First-principles data

PBEsol predicts that a 2D sheet of As₂Se₃ (uniaxial strain εyy = -1.2%, y in-plane and ⊥ shortest lattice vector) has an ionisation energy of 5.25 eV.

PBEsol gives monoclinic ordered Sn₁.₅Ge₀.₅C (space group No. 8) a ρ of 6.460 g/cm³, an avg. NN distance rNN of 2.269 Å, an a-axis lattice constant of 16.51 Å, a lattice constant b of 3.727 Å, a cell length c of 7.760 Å and a lattice parameter β (conventional cell) of 102.8 degrees.

HSE06 predicts that cubic BaTiO₃ (space group No. 221) has a calculated bandgap energy of 3.18 eV. As measured, BaTiO3 (Pm-3m) has a band gap of 3.41 eV (thermal gap from high-temperature equilibrium conductivity (above 600 C), conductivity minimum vs PO2).

PBE gives Hf5NbC3N3 (space group P3m1) an a-axis lattice constant of 3.233 Å, a cell length c of 15.82 Å, a ρ of 12.33 g/cm³, an avg. NN distance rNN of 2.275 Å, a shortest N–X distance (X in the first shell) of 2.279 Å and a distance from N to its farthest first-shell neighbor of 2.314 Å.